Simulation summary

We ran HSE06 on a Se dopant on a C site in 4H-carborundum (4H polytype, charge +1, spin 1/2, on the hexagonal site of C, about Cs symmetry, nucleus: Si with 3 C at 1.84 Å and 1 Se at 2.35 Å, with the most spin) and found that its net spin within the atom's Voronoi cell is 0.254 electrons, its integrated s spin density inside the atomic PAW sphere is 0.009 electrons, its spin-up minus spin-down p occupation in the atom's PAW sphere is 0.095 electrons and its integrated d spin density inside the atomic PAW sphere is 0.018 electrons.
When a defect pair of a substitutional Au atom and a substitutional Se atom in elemental silicon (Si) (charge 0, spin 1/2, about Cs symmetry, nucleus: Si with 3 Si at 2.32 to 2.33 Å and 1 Au at 2.35 Å, 2.35 Å from the atom with the most spin) is calculated with r2SCAN on HSE06 geometries (remark: sensitive to the k-mesh), the net spin within the atom's Voronoi cell is 0.008 electrons.
When an Ir dopant on a Ti site in rutile titanium(IV) oxide (charge 0, spin 1/2, about C2h symmetry, nucleus: Ti with 6 O at 1.92 to 1.99 Å, 3.59 Å from the atom with the most spin, mean of 4 alike) is calculated with HSE06, the net spin within the atom's Voronoi cell is 0.004 electrons and the integrated d spin density inside the atomic PAW sphere is 0.003 electrons.
When Zr on Y's site in cubic Y2O3 in Ia-3 (charge 0, spin 1/2, on the Y site with 6 O at a mean 2.28 Å, about C3 symmetry, nucleus: Y with 6 O at 2.25 to 2.33 Å, 3.52 Å from the atom with the most spin, mean of 3 alike) is calculated with HSE06, the net spin within the atom's Voronoi cell is 0.004 electrons, the integrated s spin density inside the atomic PAW sphere is 0.001 electrons and the integrated d spin density inside the atomic PAW sphere is 0.003 electrons.
We ran HSE06 on a defect pair of a C dopant on an O site and Na at an interstitial site in α-quartz silicon(IV) oxide in P3<sub>2</sub>21, No. 154 (charge 0, spin 1/2, about C1 symmetry, nucleus: Si with 3 O at 1.61 to 1.64 Å and 1 C at 1.82 Å, 1.82 Å from the atom with the most spin) and found that its net spin within the atom's Voronoi cell is 0.017 electrons, its integrated s spin density inside the atomic PAW sphere is -0.005 electrons, its spin-up minus spin-down p occupation in the atom's PAW sphere is -0.004 electrons and its integrated d spin density inside the atomic PAW sphere is 0.007 electrons.
When a defect pair of an O vacancy defect and a Si vacancy defect in zircon (ZrSiO<sub>4</sub>) (charge -3, spin 1/2, about Cs symmetry, nucleus: Zr with 7 O at 2.14 to 2.30 Å, with the most spin) is calculated with HSE06, the net spin within the atom's Voronoi cell is 0.515 electrons, the integrated s spin density inside the atomic PAW sphere is 0.052 electrons, the spin-up minus spin-down p occupation in the atom's PAW sphere is 0.008 electrons, the integrated d spin density inside the atomic PAW sphere is 0.279 electrons and the N<sub>f</sub>↑ − N<sub>f</sub>↓ in the atom's PAW sphere is 0.001 electrons.
We ran HSE06 on a defect pair of a F dopant on an O site and a Zr dopant on a La site in hexagonal lanthanum sesquioxide in P-3m1, No. 164 (charge -1, spin 1/2, on the O site with 6 La at a mean 2.73 Å, about C1 symmetry, nucleus: La with 7 O at 2.40 to 3.01 Å, 3.74 Å from the atom with the most spin) (remark: the cell is far too small for this state) and found that its net spin within the atom's Voronoi cell is 0.109 electrons, its integrated s spin density inside the atomic PAW sphere is 0.001 electrons, its spin-up minus spin-down p occupation in the atom's PAW sphere is 0.005 electrons, its integrated d spin density inside the atomic PAW sphere is 0.041 electrons and its N<sub>f</sub>↑ − N<sub>f</sub>↓ in the atom's PAW sphere is 0.010 electrons.
When a defect pair of a Sn dopant on a Ga site and H at an interstitial site in gallium monoarsenide (GaAs) (charge +1, spin 1/2, about C3v symmetry, nucleus: Sn with 4 As at 2.60 to 2.95 Å, part of the defect and with the most spin) is calculated with PBEsol on HSE06 geometries (remark: this charge is never the stable one), the net spin within the atom's Voronoi cell is 0.253 electrons.
When a defect pair of a C dopant on an O site and a S dopant on an O site in baddeleyite-type hafnium(IV) oxide (charge -1, spin 1/2, on the O site with 4 Hf at a mean 2.20 Å and the O site with 3 Hf at a mean 2.08 Å, about C1 symmetry, nucleus: Hf with 6 O at 2.08 to 2.31 Å and 1 C at 2.17 Å, 2.17 Å from the atom with the most spin) is calculated with HSE06 (remark: this charge is never the stable one), the net spin within the atom's Voronoi cell is 0.092 electrons, the integrated s spin density inside the atomic PAW sphere is 0.005 electrons, the spin-up minus spin-down p occupation in the atom's PAW sphere is 0.008 electrons and the integrated d spin density inside the atomic PAW sphere is 0.074 electrons.
When a vanadium dopant on a Si site in sinoite (disilicon dinitride oxide) (charge -1, spin 1, about C1 symmetry, nucleus: Si with 1 O at 1.64 Å and 3 N at 1.67 to 1.74 Å, 3.0 Å from the atom with the most spin, mean of 2 alike) is calculated with PBEsol on HSE06 geometries, the net spin within the atom's Voronoi cell is 0.013 electrons.
We ran PBEsol on HSE06 geometries on Si on B's site next to a vacancy of B in BN in F-43m (charge -1, spin 1/2, about Cs symmetry, nucleus: Si with 4 N at 1.62 to 1.74 Å, part of the defect, 3.97 Å from the atom with the most spin) and found that its net spin within the atom's Voronoi cell is 0.004 electrons.
When S on O's site in monoclinic ZrO2 in P21/c (charge -1, spin 1/2, on the O site with 3 Zr at a mean 2.09 Å, about C1 symmetry, nucleus: Zr with 7 O at 2.06 to 2.30 Å, 5.63 Å from the atom with the most spin) is calculated with DD-PBE0 on HSE06 geometries, the net spin within the atom's Voronoi cell is 0.005 electrons.
When a defect pair of a Fe dopant on a Ga site and a Si dopant on a Ga site in beta-gallium sesquioxide (charge +1, spin 5/2, on the Ga site with 4 O at a mean 1.84 Å and the Ga site with 6 O at a mean 2.00 Å, about Cs symmetry, nucleus: Si with 4 O at 1.65 Å, part of the defect, 3.29 Å from the atom with the most spin) is calculated with DD-PBE0 on HSE06 geometries, the net spin within the atom's Voronoi cell is 0.004 electrons.
We ran HSE06 on Co at an interstitial site in zinc-blende Si<sub>0.5</sub>Ge<sub>0.5</sub> (an ordered alloy, charge +1, spin 1, about Td symmetry, nucleus: Co with 4 Si at 2.45 to 2.46 Å and 6 Ge at 2.80 to 2.81 Å, part of the defect and with the most spin) and found that its net spin within the atom's Voronoi cell is 1.849 electrons, its integrated s spin density inside the atomic PAW sphere is 0.010 electrons, its spin-up minus spin-down p occupation in the atom's PAW sphere is 0.010 electrons and its integrated d spin density inside the atomic PAW sphere is 1.830 electrons.
When a defect pair of a Ta dopant on a Hf site and an O interstitial in ordered Hf<sub>0.5</sub>Zr<sub>0.5</sub>O<sub>2</sub> in Pc, No. 7 (polar orthorhombic phase, Hf and Zr in alternate (001) planes, charge -2, spin 1/2, about C1 symmetry, nucleus: Zr with 7 O at 2.03 to 2.30 Å, 3.42 Å from the atom with the most spin) is calculated with r2SCAN on HSE06 geometries, the net spin within the atom's Voronoi cell is 0.012 electrons.
We ran DD-PBE0 on HSE06 geometries on Cd on Sn's site in rutile SnO2 in P42/mnm (charge -1, spin 1/2, about C2h symmetry, nucleus: Sn with 6 O at 2.04 to 2.07 Å, 2.04 Å from the atom with the most spin, mean of 2 alike) and found that its net spin within the atom's Voronoi cell is -0.001 electrons.
We ran PBEsol on HSE06 geometries on Bi on Ge's site next to S on Ge's site in diamond-cubic Ge in Fd-3m (at the measured lattice, charge 0, spin 1/2, about Cs symmetry, nucleus: Ge with 4 Ge at 2.44 to 2.45 Å, 2.44 Å from the atom with the most spin, mean of 2 alike) (remark: this charge is never the stable one; sensitive to the k-mesh) and found that its net spin within the atom's Voronoi cell is 0.055 electrons.
When a Ge dopant on a P site in indium monophosphide (InP) (charge 0, spin 1/2, about C1 symmetry, nucleus: P with 4 In at 2.55 to 2.58 Å, 4.13 Å from the atom with the most spin) is calculated with r2SCAN on HSE06 geometries (remark: sensitive to the k-mesh), the net spin within the atom's Voronoi cell is 0.042 electrons.
When a defect pair of a Sc dopant on an Al site and a Ti dopant on an Al site in aluminium nitride (AlN) (charge -1, spin 1, about Cs symmetry, nucleus: Sc with 4 N at 2.05 to 2.09 Å, part of the defect, 2.85 Å from the atom with the most spin) is calculated with r2SCAN on HSE06 geometries, the net spin within the atom's Voronoi cell is 0.230 electrons.
We ran PBEsol on HSE06 geometries on a La dopant on a Hf site in hafnium(IV) silicate (HfSiO<sub>4</sub>) in I4<sub>1</sub>/amd, No. 141 (charge 0, spin 1/2, about C1 symmetry, nucleus: Hf with 8 O at 2.03 to 2.30 Å, 2.09 Å from the atom with the most spin) (remark: the defect's images may have set the spin's place) and found that its net spin within the atom's Voronoi cell is -0.008 electrons.
When Ge on Ga's site next to interstitial F in wurtzite GaN in P63mc (charge +1, spin 1/2, about C1 symmetry, nucleus: F with 1 Ga at 1.87 Å, part of the defect, 2.15 Å from the atom with the most spin) is calculated with PBEsol on HSE06 geometries (remark: this charge is never the stable one), the net spin within the atom's Voronoi cell is 0.080 electrons.
We ran DD-PBE0 on HSE06 geometries on Hg on C's site in C in Fd-3m (charge +1, spin 3/2, about Td symmetry, nucleus: Hg with 4 C at 1.94 Å, part of the defect, 1.94 Å from the atom with the most spin) and found that its net spin within the atom's Voronoi cell is 0.384 electrons.
We ran DD-PBE0 on HSE06 geometries on a defect pair of a Cl dopant on an O site and a Zn dopant on an Al site in corundum (aluminum(III) oxide) (charge +1, spin 1/2, about C1 symmetry, nucleus: Cl with 3 Al at 2.14 to 2.25 Å and 1 Zn at 2.41 Å, part of the defect, 2.7 Å from the atom with the most spin) and found that its net spin within the atom's Voronoi cell is 0.007 electrons.
When a defect pair of a Ga vacancy defect and H at an interstitial site in gallium monophosphide (GaP) (charge 0, spin 1, about C3v symmetry, nucleus: Ga with 4 P at 2.34 to 2.37 Å, 2.34 Å from the atom with the most spin, mean of 3 alike) is calculated with PBEsol on HSE06 geometries, the net spin within the atom's Voronoi cell is 0.007 electrons.